Computed values

## MnNiZn (I4mm)
DFT (r2SCAN) results
formation energy from the elements: -0.21 eV atom⁻¹